When a surface Ru atom (bonded to H and 9 Ru; level with the adsorbate-free surface's top heavy atom) beside reacted SiMe3(OEt) (split into C4H11OSi (on Ru) and CH3 (on Ru)) on Ru(0001) (clean surface) (coverage 0.99 per nm²) is calculated with PBEsol ΔSCF on r²SCAN+rVV10 geometries (remark: its lab check passed, but had no case like this; other products may be lower), the BE(Ru 3d5/2) relative to the Fermi edge with single-line experimental calibration is 279.72 eV and the Ru 3d5/2 BE shift from the substrate signal is -0.27 eV.